Computed values

The recoil ejection of O from the surface of chlorinated rutile TiO2(110), with 2.6 terminal Cl and 2.6 bridging Cl per nm² (kick along the outward normal to the O atom, which has 2 O-Ti bonds to the surface and lies 1.26 Å below the highest atom, 1.15 nm² cell at 0 K) was studied in r2SCAN molecular dynamics (remark: not checked against measurements; from the kinematics of one elastic head-on hit from behind, so not a sputtering threshold), where its minimum He projectile energy E_min for the threshold recoil equals 12.9 eV, its minimum Ne projectile energy E_min for the threshold recoil equals 8.40 eV, its minimum Ar projectile energy E_min for the threshold recoil equals 10.1 eV, its minimum Kr projectile energy E_min for the threshold recoil equals 15.4 eV, its minimum Xe projectile energy E_min for the threshold recoil equals 21.4 eV and its electron energy Ee required to produce the threshold recoil in a head-on elastic collision equals 57.2 keV. Within r2SCAN molecular dynamics, the recoil ejection of H from the surface of Si(100)-(2×1):H surface (initially one H per dimer atom) with HF added at a coverage of 1.7 nm⁻² (kick along the outward normal to the H atom, which has 1 H-Si bond to the surface and is outermost, 1.18 nm² cell at 0 K) (remark: this method missed its lab check on differences between elements' cohesive energies; from the kinematics of one elastic head-on hit from behind, so not a sputtering threshold) is found to have a minimum He projectile energy E_min for the threshold recoil of 5.60 eV, a minimum Ne projectile energy E_min for the threshold recoil of 19.9 eV, a minimum Ar projectile energy E_min for the threshold recoil of 37.5 eV, a minimum Kr projectile energy E_min for the threshold recoil of 76.7 eV, a minimum Xe projectile energy E_min for the threshold recoil of 119 eV and an electron energy Ee required to produce the threshold recoil in a head-on elastic collision of 1.65 keV.